First-principles data

Crystal	Case	Method	Remark	Proportion of the conduction-band-edge state localised in layer 1 from the bottom [%]	Proportion of the conduction-band-edge state localised in layer 2 from the bottom [%]	Proportion of the conduction-band-edge state localised in layer 3 from the bottom [%]	Proportion of the conduction-band-edge state localised in layer 4 from the bottom [%]
4-layer MoSe$_2$ with mixed R- and H-type stacking (AbA BcB CbC BcB)	bottom-up stacking notation, uppercase anions	r2SCAN+rVV10	not checked against measurements	15	34	37	14
few-layer MoS$_2$ (N = 4, stacking order AbA BcB CbC BaB)	bottom-up stacking notation, uppercase anions	rev-vdW-DF2 with spin-orbit coupling	not checked against measurements	28	41	26	6